Simulation summary

When a (010) film of NbWMo (film thickness ~9 Å, plane indexed on the ordered lattice, Ta replacing the outermost Mo atoms) is calculated with revPBE, the electronic DOS in a window of about ±0.2 eV centered on the Fermi energy is 0.833 states/eV per atom.